Computed values

Q: What does hybrid DFT (HSE06) give for RbFe2As2 in I4/mmm?
A: The calculated electronic band gap is 0.00 eV.
In the lab, it shows a band gap of 0 eV (a metal, no gap).

Q: What does hybrid DFT (HSE06) give for LiLa2HO3 in Immm?
A: The calculated electronic band gap is 3.13 eV.

Task: estimate the DFT (r2SCAN) result for Co7Ge in Cmmm.
Answer: calculated electronic band gap 0.00 eV

Q: What does hybrid DFT (HSE06) give for LuSiNS2 in P21?
A: The calculated electronic band gap is 1.35 eV.

Q: What does HSEsol give for ordered BeSe0.5S0.5 in Pna21?
A: The calculated electronic band gap is 4.12 eV.

Q: What does r2SCAN+rVV10 give for Sr2CaAsN in Imma?
A: The calculated electronic band gap is 0.69 eV.

Task: estimate the DFT (r2SCAN) result for Zr2FeNi3 in R-3m.
Answer: calculated electronic band gap 0.00 eV

Task: estimate the r2SCAN+rVV10 result for TaNi6Al in P63/mmc (spin polarisation off).
Answer: calculated electronic band gap 0.00 eV

Task: estimate the hybrid DFT (HSE06) result for Ba2AlPaO6 in Fm-3m.
Answer: calculated electronic band gap 5.13 eV

Task: estimate the DFT (r2SCAN) result for KTlSe2 in I4/mcm.
Answer: calculated electronic band gap 1.38 eV

Q: What does hybrid DFT (HSE06) give for K2CS3 in C2/c?
A: The calculated electronic band gap is 2.53 eV.

Q: What does optB86b-vdW give for LiReO4 in I-4?
A: The calculated electronic band gap is 4.52 eV.

Q: What does r2SCAN+U give for Li2FeF4 in C2?
A: The calculated electronic band gap is 2.26 eV.

Q: What does r2SCAN+U give for Rb2NiVF6 in Fm-3m?
A: The calculated electronic band gap is 1.77 eV.

Q: What does r2SCAN+U give for Mn5O8(OH)2 in Cm?
A: The calculated electronic band gap is 1.30 eV.

Q: What does hybrid DFT (HSE06) give for hexagonal LiBH4?
A: The calculated electronic band gap is 8.14 eV.